When the reaction Si-CH3 + H2S → Si-SH + CH4 of one molecule with one Si-CH3 bond in a-SiC:H with 42 at.% H (modeled as Si40C44H60) (at one 1.89 Å bond picked for a low product, with the attacked Si bonded to 4 C, and the leaving C to 3 H and 1 Si at angles of 104°, 109° and 122° to the bond, in the product) is calculated with r²SCAN+rVV10 (remark: the glass is a bond-switching model), the distance between the attacked Si and the S of the molecule is 2.19 Å.